| Formula | System | Functional | Remark | Result |
|---|---|---|---|---|
| Si(111), with one F on each top Si atom | etch step (*Si)3SiF + HF(g) → (*Si)2SiF2 + *SiH (HF breaking the Si-Si back bond), 1.15 nm² cell | HSE06-D3(BJ)//r2SCAN+rVV10 | r2SCAN+rVV10 missed its lab check on barriers | activation energy from the adsorbed state 1.75 eV; TS energy relative to separated reactants 1.67 eV; activation energy of the reverse reaction 1.98 eV; overall barrier (largest rise from any state to a later one) 1.75 eV |
| SiOCH model surface of methylated a-SiO2 (2.8 Si-CH3/nm², 1.4 OH/nm²) | reaction O-H* + Ta(NtBu)(NMe2)3 → O-Ta(NHtBu)(NMe2)3* (Ta(NtBu)(NMe2)3 = (tert-butylimido)tris(dimethylamido)tantalum), lateral cell area: 1.45 nm² | HSE06-D3(BJ)//r2SCAN+rVV10 | r2SCAN+rVV10 missed its lab check on barriers; one patch of a glass that a learned potential made; the slab may have a lower form | activation barrier from the adsorbed state 0.31 eV; TS energy relative to separated reactants -0.84 eV |